Computed values

According to DFT (r2SCAN), OPa3 (0 0 1) in #71 has a specific surface energy of 1.72 J m-2.

According to DFT (r2SCAN), the (010) surface of Li6TlSn8Br24 in C2 has a specific surface energy of 0.09 J m-2.

At the DFT (r2SCAN) level, Ag17Ca2 (10-10) in #166 shows a specific surface energy of 0.90 J m-2.

At the r²SCAN+rVV10 level, α-ClIn (2 0 1) in #198 shows a specific surface energy of 0.25 J m-2.

According to DFT (r2SCAN), Bi3Pd2 (10-11) in #194 has a specific surface energy of 0.54 J m-2.

According to DFT (r2SCAN), IrOsY (1 0 0) in #38 has a specific surface energy of 2.14 J m-2.

According to DFT (r2SCAN), the (011) surface of AlTiO3 in P-1 has a specific surface energy of 1.49 J m-2.

Measurements on O2Si (amorphous) find a mean surface energy of 0.259 J/m² (296 K, heat of solution). At the DFT (r2SCAN) level, the (1 0 0) face of silica sodalite (O2Si) (remark: may be polar) shows a specific surface energy of 1.76 J m-2.